formula & space group & case & functional & remark & result \\
\hline
single Ni adatom at a close-packed step of fcc Co(100) & - & - & r2SCAN+rVV10 & this method missed its lab check on barriers & E$_{d}$ on the upper terrace (hop mechanism) 0.586 eV; hop barrier for an adatom attached at the step's foot, moving along the step 0.349 eV; activation energy for hopping down over the step edge, starting at the upper edge 0.768 eV; step-edge (Ehrlich–Schwoebel) barrier for interlayer hopping, descent saddle minus terrace saddle 0.202 eV; push-out barrier for step descent, from the upper edge 0.618 eV; E$_{ES}$ (exchange), descent saddle relative to terrace saddle 0.053 eV \\
wurtzite GaN & P63mc & B on Ga's site next to Li on Ga's site, net spin 1 μB at charge +1 and 0 μB at charge 0, in a metastable form at charge 0 & DD-r2SCAN & the same atoms are lower as another defect & mass-weighted displacement ΔQ between charge states +1 and 0 4.19 amu^½ Å; largest shift in atomic position between the relaxed +1 and 0 charge states 0.46 Å \\
amorphous In-Ga-Zn-O (In:Ga:Zn = 2:1:2) & - & O atom (neighbours Ga at 1.94 Å (which has 4 O), Zn at 2.05 Å (4 O), In at 2.11 Å (6 O); 2.52 Å from the defect) at an O vacancy holding one H (charge 0; as H on metal; the missing O was bonded to 2 In and 1 Ga; nearest metals Ga at 1.6 Å, In at 1.7 Å, Ga at 3.3 Å, In at 3.4 Å and Zn at 3.5 Å) & HSE06 on r2SCAN geometries & not checked against measurements; a learned potential made the glass; it may ionize in a larger cell; this form is never the stable one in HSE06 & isotropic hyperfine interaction constant of the ¹⁷O nucleus -45.9 MHz; principal value of A(¹⁷O) with the smallest magnitude -34.5 MHz; intermediate-magnitude principal component of the oxygen-17 hyperfine interaction -34.9 MHz; largest-magnitude ¹⁷O A-tensor principal component -68.4 MHz \\
rearranged form of α-cristobalite SiO2(101) with NH2, after adsorbing 1.2 HCl per nm² & - & reaction HCl(g) → HCl(surface, split or whole), 1.63 nm² cell & rev-vdW-DF2//r2SCAN+rVV10 & not checked against measurements; the surface is metastable, as it has a lower form & ΔE$_{r}$ averaged over coverage from 0 to this value -0.86 eV; mean reaction energy between 0.6 nm⁻² and this coverage -1.09 eV \\
4H-carborundum & - & Sc$_{\mathrm{Si}}$-Ga$_{\mathrm{Si}}$ complex, lowest formation energy configuration for each q & r2SCAN & the pair may not be bound; not checked against measurements & relaxation volume in charge state -2 with the Fermi level at the valence band maximum 14.5 Å³; relaxation volume in charge state -2 with the Fermi level at the conduction band minimum 13.7 Å³; strain derivative of the defect formation energy, dE_f/dε, for biaxial tension in the (001) plane, q = -2, E$_{F}$ at the VBM -365 meV/%; dE_f/dε for uniaxial stress ∥ [100] (ε > 0 in tension, q = -2, E$_{F}$ = E$_{VBM}$, min. over orientations) -149 meV/%; maximum strain derivative of the defect formation energy over orientations, uniaxial tension along [100], charge state -2, Fermi level at the VBM -145 meV/% \\
reaction Al(CH$_{3}$)$_{2}$Cl* → Al(CH$_{3}$)Cl* + CH$_{3}$* on the Al/Ni termination of NiAl(110) precovered by CH$_{3}$ at 7.5 per nm² & - & in-plane cell area 0.94 nm² & r2SCAN+rVV10//rev-vdW-DF2 & the same calculation in rev-vdW-DF2 missed its lab check on clean surfaces' barriers; an adsorbed state may be short-lived; the layer has a lower arrangement that the search missed; the barrier may be far too high, as the path may not begin at the reactant's lowest pose; the saddle has no imaginary mode on a rigid slab; the layer rearranges into a higher form than its reference, and a lower one may exist & energy barrier for the surface reaction from the adsorbed initial state 1.04 eV \\
InGaAs2 & - & recoiling Ga atom, CuAu-ordered zinc blende structure, bonded to 4 As, 144-atom cell at 0 K, kicked along [0.79 -1 -0.08], 30° from pointing at a bonded neighbour, on a line that passes 0.6 Å from the Ga atom 4.1 Å ahead, one trajectory after a recoil of 13.1 eV & r2SCAN molecular dynamics & - & elapsed time t at peak PE 166.4 fs; PKA displacement at the potential energy maximum 3.72 Å; minimum As–As pair separation r$_{min}$ attained in the simulation box 2.81 Å; As–Ga distance of closest approach in the simulation cell 1.82 Å; As–In distance of closest approach in the simulation cell 2.32 Å; minimum Ga–Ga pair separation r$_{min}$ attained in the simulation box 2.48 Å \\
clean Rh(111) single-crystal surface & - & ordered monolayer of the carboxylic acid C13H10O2 (R-COOH → RCOO* + ½ H2, R = biphenyl-4-yl) & rev-vdW-DF2 & not checked against measurements; a small difference, which magnifies errors & ΔE per added molecule (3.22 → 4.02 molecules/nm², ΔE < 0 favorable) -2.1 eV; ΔE per added molecule (4.02 → 4.60 molecules/nm², ΔE < 0 favorable) -1.6 eV \\